Simulation summary

Q: What does r2SCAN+SOC give for BaCa₂V₂O₈ in R3̄, rhombohedral?
A: The valence spin splitting is 0.00 meV, the valence spin splitting coefficient α is 0.00 eV Å, the conduction spin splitting is 0.00 meV and the conduction spin splitting coefficient α is 0.00 eV Å.

Task: estimate the r2SCAN+SOC result for brucite-type cadmium hydroxide.
Answer: valence spin splitting 0.00 meV, valence spin splitting coefficient α 0.00 eV Å, conduction spin splitting 0.00 meV and conduction spin splitting coefficient α 0.00 eV Å

Q: What does r2SCAN+SOC give for YSc₂N₃ in Immm, orthorhombic?
A: The valence spin splitting is 0.00 meV, the valence spin splitting coefficient α is 0.00 eV Å, the conduction spin splitting is 0.00 meV and the conduction spin splitting coefficient α is 0.00 eV Å.

Task: estimate the r2SCAN+SOC result for K3PaS8 in I-42m.
Answer: valence spin splitting 0.00 meV, conduction spin splitting 10 meV and conduction spin splitting coefficient α 0.07 eV Å

Q: What does r2SCAN+SOC give for CsLiCl₂ in P4/nmm, tetragonal?
A: The valence spin splitting is 0.00 meV, the valence spin splitting coefficient α is 0.00 eV Å, the conduction spin splitting is 0.00 meV and the conduction spin splitting coefficient α is 0.00 eV Å.

Q: What does r2SCAN+SOC give for LiCa₃P₂H in Pnma, orthorhombic?
A: The valence spin splitting is 0.00 meV, the valence spin splitting coefficient α is 0.00 eV Å, the conduction spin splitting is 0.00 meV and the conduction spin splitting coefficient α is 0.00 eV Å.

Task: estimate the r2SCAN+SOC result for PbBeSiO₄ in Cm, monoclinic.
Answer: valence spin splitting 9 meV, valence spin splitting coefficient α 0.20 eV Å and conduction spin splitting 420 meV

Q: What does r2SCAN+SOC give for Li₄Ra₃P₄ in Immm, orthorhombic?
A: The valence spin splitting is 0.00 meV, the valence spin splitting coefficient α is 0.00 eV Å, the conduction spin splitting is 0.00 meV and the conduction spin splitting coefficient α is 0.00 eV Å.

Q: What does r2SCAN+SOC give for Cs₂PbZn₂S₄ in C2/m, monoclinic?
A: The valence spin splitting is 0.00 meV, the valence spin splitting coefficient α is 0.00 eV Å, the conduction spin splitting is 0.00 meV and the conduction spin splitting coefficient α is 0.00 eV Å.

Q: What does r2SCAN+SOC give for C₆H₁₀Br₂HgN₂S₄ in P1̄, triclinic?
A: The valence spin splitting is 0.00 meV, the valence spin splitting coefficient α is 0.00 eV Å, the conduction spin splitting is 0.00 meV and the conduction spin splitting coefficient α is 0.00 eV Å.

Q: What does r2SCAN+SOC give for CsBiGeTe₃ in P2₁/m, monoclinic?
A: The valence spin splitting is 0.00 meV, the valence spin splitting coefficient α is 0.00 eV Å, the conduction spin splitting is 0.00 meV and the conduction spin splitting coefficient α is 0.00 eV Å.

Task: estimate the r2SCAN+SOC result for BaMg₂S₃ in Immm, orthorhombic.
Answer: valence spin splitting 0.00 meV, valence spin splitting coefficient α 0.00 eV Å, conduction spin splitting 0.00 meV and conduction spin splitting coefficient α 0.00 eV Å